crystal	case	functional	remark	result
amorphous gallium zinc oxide with an atomic Ga:Zn ratio of 1:2	O atom (bonded to 2 Ga and 1 Zn; 3.65 Å from the defect) at interstitial H (charge +1; as a hydroxyl; nearest metals Ga at 2.4 Å, Zn at 2.4 Å, Zn at 2.5 Å, Zn at 2.9 Å and Zn at 3.0 Å)	LAK on r2SCAN geometries	such values missed their lab check; a learned potential made the glass; includes a lasting rearrangement of the glass	C_Q(¹⁷O) 4.19 MHz
amorphous indium gallium oxide with an atomic In:Ga ratio of 1:5	O atom (bonded to 3 Ga; 2.98 Å from the defect) at interstitial H (charge -1; as a hydroxyl; nearest metals Ga at 2.2 Å, Ga at 2.4 Å, In at 2.7 Å, In at 3.0 Å and Ga at 3.2 Å)	r2SCAN	such values missed their lab check; a learned potential made the glass; metals trap two of the electrons, and in HSE06 such forms are almost never as stable as charge +1; includes a lasting rearrangement of the glass; the sign means little, as η is near 1	C_Q(¹⁷O) -5.04 MHz; EFG asymmetry parameter η 0.96
amorphous InGaZnO_x (In/Ga/Zn molar ratio 5/1/3)	O atom (bonded to 4 In; 3.28 Å from the defect) at interstitial H (charge +1; as a hydroxyl; nearest metals Ga at 2.5 Å, In at 2.6 Å, In at 2.6 Å, In at 2.9 Å and In at 3.1 Å)	r2SCAN	such values missed their lab check; a learned potential made the glass	C_Q(¹⁷O) 2.25 MHz; EFG asymmetry parameter η 0.35
amorphous indium gallium oxide with an atomic In:Ga ratio of 3:1	O atom (bonded to 2 In and 1 Ga; to 3 In and 1 Ga without the defect; 3.21 Å from the defect) at interstitial H (charge -1; as H on metal; nearest metals In at 1.8 Å, In at 1.9 Å, In at 3.0 Å, In at 3.1 Å and In at 3.1 Å)	LAK on r2SCAN geometries	such values missed their lab check; a learned potential made the glass; usually not the lowest form at this charge	C_Q(¹⁷O) 2.80 MHz
amorphous InGaZnO_x (In/Ga/Zn molar ratio 1/1/2)	O atom (bonded to 1 In and 3 Zn at 1.90 to 2.17 Å), no defects, quench #8	HSE06 on r2SCAN geometries	such values missed their lab check; a learned potential made the glass	C_Q(¹⁷O) -0.74 MHz
non-crystalline In2O3	O atom (bonded to 4 In; 3.77 Å from the defect) at interstitial H (charge +1; as a hydroxyl; nearest metals In at 2.4 Å, In at 2.4 Å, In at 2.5 Å, In at 2.7 Å and In at 3.5 Å)	HSE06 on r2SCAN geometries	such values missed their lab check; a learned potential made the glass; the structure isn't a minimum in HSE06	C_Q(¹⁷O) -1.24 MHz
amorphous InGaZnO_x (In/Ga/Zn molar ratio 3/1/1)	O atom (bonded to 4 In; to 3 In without the defect; 2.96 Å from the defect) at an O vacancy (charge 0; the missing O was bonded to 2 In and 2 Zn; nearest metals In at 1.6 Å, In at 1.8 Å, Zn at 2.3 Å, Zn at 2.5 Å and Zn at 3.2 Å)	LAK on r2SCAN geometries	such values missed their lab check; a learned potential made the glass; includes a lasting rearrangement of the glass	C_Q(¹⁷O) 3.66 MHz
amorphous indium zinc oxide with an atomic In:Zn ratio of 2:1	O atom (bonded to 3 In at 2.15 to 2.19 Å), no defects, quench #7	HSE06 on r2SCAN geometries	such values missed their lab check; a learned potential made the glass	C_Q(¹⁷O) 3.15 MHz